crystal	symmetry	case	theory	result
SiSeS	Ima2	-	PBE+D3(BJ)	average distance from S to its 2 nearest neighbors 2.153 Å
orthorhombic SrHfO$_3$	Pnma, orthorhombic	(100) face, 8.6 Å thin film	PBEsol	CBM depth below vacuum 2.3 eV